Simulation summary

Q: What does r2SCAN meta-GGA give for orthorhombic Ru6NbY5 (Immm, No. 71)?
A: The rigidity modulus is 58.5 GPa, the Young's modulus E is 153 GPa, the Poisson's ratio is 0.31, the crystal density is 8.40 g/cm3, the inverse volume compressibility is 134 GPa and the universal anisotropy is 0.43.

Task: estimate the r2SCAN+U result for rhombohedral W2CoLa2Ba2O12 (R-3m, No. 166).
Answer: linear pressure coefficient of Eg -16.3 meV/GPa, theoretical dE_g/d ln V 1.99 eV, theoretical direct-gap volume deformation potential aV 1.76 eV, logarithmic volume derivative of the magnetic moment -0.02 and inverse volume compressibility 122 GPa

Q: What does r2SCAN meta-GGA give for trigonal Np2NaK3O9 (P-3m1, No. 164)?
A: The E_hull is 66 meV/atom, the atomisation energy per atom is 5.00 eV/atom, the crystal density is 5.41 g/cm3 and the formation energy E_f calculated with spin–orbit coupling (SOC) is -2.521 eV/atom.

Task: estimate the r2SCAN meta-GGA result for the Mössbauer hyperfine parameters of 155Gd in cubic GdLiRb2F6 (Fm-3m, No. 225).
Answer: Gd isomer shift relative to the SmPd3 source 0.53 mm/s and electric quadrupole interaction parameter eQV_zz for gadolinium 0.00 mm/s

Task: estimate the r2SCAN meta-GGA result for AuSi (Cmcm) (remark: metallic, and in good metals electrons carry most of the heat).
Answer: ratio of bulk modulus to shear modulus 2.20, longitudinal speed of sound 3.50 km/s, S-wave velocity VS 1.86 km/s, average acoustic velocity 2.08 km/s, θ_Debye 221 K and theoretical minimum κL 0.51 W/m·K

Task: estimate the r2SCAN meta-GGA result for hexagonal CuHoSi (P6_3/mmc, No. 194).
Answer: real part of the relative permittivity at 633 nm -8.9 and imaginary permittivity ε″ at 633 nm 16

Task: estimate the r2SCAN+rVV10 result for rhombohedral AmFrSe2 (R-3m, No. 166).
Answer: total DOS at the Fermi energy calculated with SOC 0.70 per eV per atom

Q: What does r2SCAN meta-GGA give for Y2Ir3AuGa4 (P-4m2)?
A: The EFG Vzz (Y) is 5.98 ×10²¹ V/m² and the asymmetry parameter of the electric field gradient at Y is 0.16.

Task: estimate the r2SCAN+rVV10 result for orthorhombic TiUTlTe5 (Pmma, No. 51).
Answer: Ti 3d orbital occupancy per atom 2.8, occupied Ti 3d band center relative to the Fermi level -2.21 eV, Te 5s orbital occupancy per atom 1.8, occupied Te 5s band center relative to the Fermi level -11.05 eV, Te 5p orbital occupancy per atom 4.2 and occupied Te 5p band center relative to the Fermi level -2.62 eV

Task: estimate the r2SCAN meta-GGA result for orthorhombic Mo4WV (Cmmm, No. 65).
Answer: absorption cross section per particle volume (C_abs/V) for a small sphere immersed in water, 400 to 700 nm 9.8 μm²/μm³ and absorption cross section per particle volume (C_abs/V) for a small sphere immersed in water, 700 to 1350 nm 4.0 μm²/μm³

Task: estimate the r2SCAN meta-GGA result for orthorhombic Rh2NiMo (Pmmn, No. 59).
Answer: lightness (L*) 85, CIE a* -1, color parameter b* -3 and chroma C* 3

Task: estimate the HSE06 hybrid DFT result for orthorhombic LuBa4SbO8 (Cmmm, No. 65).
Answer: theoretical band gap 4.6 eV

Q: What does r2SCAN+rVV10 give for tetragonal SmTl9Te6 (I4/m, No. 87)?
A: The cell volume per atom is 33 Å^3/atom.

Task: estimate the r2SCAN meta-GGA result for Ti4Ru3Ga (P4/mmm).
Answer: reflectance (λ = 450 nm) 59 %, reflectance (λ = 550 nm) 56 %, reflectance (λ = 633 nm) 57 % and reflectance (λ = 650 nm) 57 %

Task: estimate the r2SCAN meta-GGA result for the Mössbauer hyperfine parameters of 99Ru in trigonal RuCoLiF6 (P-31c, No. 163).
Answer: Ru IS vs. Ru metal -0.81 mm/s, electric quadrupole interaction parameter eQV_zz for ruthenium 1.47 mm/s, EFG Vzz (Ru) 19.0 ×10²¹ V/m² and asymmetry parameter of the electric field gradient at Ru 0.00

Q: What does r2SCAN meta-GGA give for triclinic W5V4Ta2 (P-1, No. 2)?
A: The absorption cross section per particle volume (C_abs/V) for a small sphere immersed in water, 400 to 700 nm is 12 μm²/μm³ and the absorption cross section per particle volume (C_abs/V) for a small sphere immersed in water, 700 to 1350 nm is 4.7 μm²/μm³.

Task: estimate the r2SCAN+rVV10 result for rhombohedral AlPtSrBa (R3m, No. 160).
Answer: Ba 5d contribution to N(EF) in states per eV per Ba atom 0.81, Sr 4d contribution to N(EF) in states per eV per Sr atom 0.54, Pt 5d contribution to N(EF) in states per eV per Pt atom 0.21 and Al 3p contribution to N(EF) in states per eV per Al atom 0.72

Q: What does r2SCAN meta-GGA give for triclinic YNaP2S6 (P-1, No. 2)?
A: The elastic stiffness C11 is 50.6 GPa, the elastic stiffness C12 is 14.4 GPa, the elastic stiffness C13 is 16.5 GPa, the elastic stiffness C22 is 51.7 GPa, the elastic stiffness C23 is 24.2 GPa and the elastic stiffness C33 is 59.0 GPa.

Q: What does r2SCAN meta-GGA give for orthorhombic Zn4Pd4Y3 (Immm, No. 71)?
A: The average net Bader charge per Y atom is 1.74 e, the average net Bader charge per Pd atom is -1.27 e and the average net Bader charge per Zn atom is -0.03 e.

Task: estimate the r2SCAN meta-GGA result for TaVB2 (Amm2).
Answer: cell volume per atom 10 Å^3/atom

Task: estimate the r2SCAN meta-GGA result for monoclinic Ga3NiHf2 (Cm, No. 8).
Answer: formation energy from the elements -0.6 eV/atom

Q: What does r2SCAN meta-GGA give for SrY4S5 (C2/m)?
A: The lightness (L*) is 84, the CIE a* is -4, the color parameter b* is 48 and the chroma C* is 48.

Task: estimate the r2SCAN+rVV10 result for rhombohedral C21H21OP (R3, No. 146).
Answer: E_hull 124 meV/atom, atomisation energy per atom 5.04 eV/atom and crystal density 1.29 g/cm3

Q: What does r2SCAN meta-GGA give for monoclinic BiSr3O6 (P2_1/c, No. 14)?
A: The elastic stiffness C44 is 38.4 GPa, the elastic stiffness C55 is 28.0 GPa, the elastic stiffness C66 is 42.2 GPa, the elastic stiffness C15 is 8.3 GPa, the elastic stiffness C25 is -10.2 GPa and the elastic stiffness C35 is 4.4 GPa.